Calculated properties

Formula & Symmetry & System & Functional & Remark & Computed lowest direct band-gap energy E_dir [eV] \\
\hline
LuRbO2 & R-3m & - & LDA (VWN) & - & 0.439 \\
Hg3ZnSTe3 & R3m & - & DFT (LDA) & doubtful: the gap is so narrow that the bands may be crossed or inverted & 0.057 \\
CsNaPH & P3m1 & - & GW (G₀W₀@HSE06) & - & 2.882 \\
Pt4S5Se3 & #6 & - & HSE06+D3(BJ) & doubtful: it relaxed to a cell whose proportions differ from the given one's by over 8% & 0.661 \\
In2PAs & #115 & - & DFT (r2SCAN) & - & 0.586 \\
SrAl2Te2Se2 & #30 & - & PBE0 & - & 3.773 \\
ZnMg3S3Se & #160 & biaxially strained by +0.5% in the (11-20) plane & sX-LDA & - & 2.790 \\
ZrS2 & #166 & - & v2-sregTM & - & 1.655 \\